According to r²SCAN, the Ge_Y–Oᵢ pair in cubic yttrium oxide (charge +1, on the Y site with 6 O at 2.25 to 2.33 Å) has a QTAIM charge of a single Y atom 3.2 Å away from the defect centre of 2.22 e, a QTAIM charge of a single Y atom 3.4 Å away from the defect centre of 2.21 e, a QTAIM charge of a single Y atom 3.5 Å away from the defect centre of 2.22 e, a mean QTAIM charge q(Y) of 2 atoms 3.6 Å from the centre of the defect of 2.21 e, a QTAIM charge of a single O atom 3.6 Å away from the defect centre of -1.46 e and a mean QTAIM charge q(O) of 2 atoms 3.9 Å from the centre of the defect of -1.46 e.